Calculations on neutral Zn(Al) in rhombohedral Al₃CrZn₂O₈ [R3̄m, rhombohedral] (28 atoms per supercell) with DFT-HSE06 yield a calculated widest DOS gap near the Fermi level EF of 3.503 eV, a calculated HOMO-LUMO gap of 0.000 eV, a total magnetization of the cell of 5 μ_B and a largest atomic spin magnetic moment of 2.344 μ_B.
Calculations on orthorhombic Al₂FeMn [Cmcm, orthorhombic] with DFT-r2SCAN yield a calculated energy gap of 0.00 eV.
Calculations on orthorhombic Al₄GaP₂As₃ [Imm2, orthorhombic] with DFT-HSE06 yield a calculated energy gap of 2.11 eV.
Calculations on the (010) surface of orthorhombic Cu₂GeTe₃ (copper germanium telluride) [Imm2, orthorhombic] (12.6 Å slab) with HSE12s yield a calculated energy gap of 0.00 eV.
Calculations on an isolated sheet of monoclinic Pt₃Zr₂Se₁₀ [C2/m, monoclinic] (thickness of 2 layers) with r2SCAN+rVV10 yield a cleaving energy of 0.35 J m⁻².
With r2SCAN+SOC, we obtain for orthorhombic CuPt₂W [Cmmm, orthorhombic] a density of states N(E) averaged over approximately EF ± 0.4 eV of 0.468 states/eV per atom.
Calculations on Cd(Ga) (site 2 of 2) in orthorhombic ordered In₀.₄Ga₀.₆Sb [F222, orthorhombic] (1 out of 9) with DFT-r2SCAN yield a substitutional energy of 0.61 eV.
With DFT-HSE06, we obtain for an isolated sheet of CdCl2-type cobalt chloride (1-layer-thick film) a CBM depth below vacuum of 4.02 eV.
Calculations on neutral V(In) in a sheet of InTe (indium monotelluride) (36-atom supercell, In-rich conditions) with DFT (LDA) (remark: doubtful: it includes the strain energy of another functional's geometry) yield an E_form of 1.55 eV.
Calculations on rhombohedral Au₂SbTe(112̄0) surface [R3̄m, rhombohedral] (6.1 Å slab) with DFT (LDA) yield a WF of 4.45 eV.
Calculations on copper molybdate-III(010) surface [P1̄, triclinic] (4.8 Å slab) with PBEsol+DMFT (remark: not the ground state) yield a calculated energy gap of 2.86 eV.
Calculations on Sr2PdAg3Sb4 [P-4m2] with DFT-HSE06 yield a density of states N(E) averaged over approximately EF ± 0.4 eV of 0.294 states/eV per atom.